Simulation summary

Compound, Symmetry, Method, Result
Zn2Si2As3P, "Fmm2, #42", "r²SCAN+D4, averaged at 300 K", average hole effective mass 0.29 m_e
Li5ReO6, P3112, "r²SCAN, averaged at 300 K", average hole effective mass 4.99 m_e
PtS2, "P6_3mc, #186", "r²SCAN+rVV10, averaged at 300 K", average hole effective mass 1.92 m_e
hexagonal LiCdBO3, -, "r²SCAN, averaged at 300 K", average hole effective mass 2.18 m_e
ilmenite-type LiAsO3, R-3, "a calculation of effective masses (r²SCAN on HSE06's structure, without spin-orbit coupling)", average hole effective mass 4.97 m_e; electron density-of-states effective mass 0.56 m_e; electron effective mass in the lightest direction 0.49 m_e; electron effective mass in the heaviest direction 0.80 m_e; energy separation to the next conduction band at the CBM 2.07 eV; density of states effective mass of holes mdh 16.20 m_e
Ga3AsS3, "Pmn2_1, #31", "r²SCAN, averaged at 300 K", average hole effective mass 0.34 m_e
LiCaAs, Pnma, "a calculation of effective masses (r²SCAN on HSE06's structure, without spin-orbit coupling)", average hole effective mass 0.44 m_e; electron density-of-states effective mass 1.33 m_e; electron effective mass in the lightest direction 0.36 m_e; electron effective mass in the heaviest direction 1.29 m_e; energy separation to the next conduction band at the CBM 0.53 eV; density of states effective mass of holes mdh 0.51 m_e
BiScO2Br2, Pmma, "r²SCAN+rVV10, averaged at 300 K", average hole effective mass 1.06 m_e
PbIn2S4, "Fd-3m, #227", "r²SCAN+rVV10, averaged at 300 K", average hole effective mass 0.76 m_e
BaSrS2, "R-3m, #166", "a calculation of effective masses (r²SCAN on HSE06's structure, without spin-orbit coupling)", average hole effective mass 0.98 m_e; electron density-of-states effective mass 1.07 m_e; electron effective mass in the lightest direction 0.44 m_e; electron effective mass in the heaviest direction 0.45 m_e; energy separation to the next conduction band at the CBM 3.29 eV; density of states effective mass of holes mdh 1.69 m_e
Mg3ZnO4, "Pmn2_1, #31", "r²SCAN, averaged at 300 K", average hole effective mass 3.16 m_e
beta-ZrNI, -, "r²SCAN, averaged at 300 K", average hole effective mass 0.82 m_e
Sb2OS2, "P4/nmm, #129", "r²SCAN, averaged at 300 K", average hole effective mass 0.06 m_e
defect chalcopyrite HgAl2S4, -, "r²SCAN+rVV10, averaged at 300 K", average hole effective mass 2.32 m_e
Li2GeO3, "Cmc2_1, #36", "a calculation of effective masses (r²SCAN on HSE06's structure, without spin-orbit coupling)", average hole effective mass 3.87 m_e; electron density-of-states effective mass 0.53 m_e; electron effective mass in the lightest direction 0.48 m_e; electron effective mass in the heaviest direction 0.58 m_e; energy separation to the next conduction band at the CBM 3.49 eV; density of states effective mass of holes mdh 7.58 m_e
NaCaSb, "Pnma, #62", "a calculation of effective masses (r²SCAN on HSE06+D3's structure, without spin-orbit coupling)", average hole effective mass 0.54 m_e; electron density-of-states effective mass 1.61 m_e; electron effective mass in the lightest direction 0.40 m_e; electron effective mass in the heaviest direction 2.31 m_e; energy separation to the next conduction band at the CBM 0.00 eV; density of states effective mass of holes mdh 0.71 m_e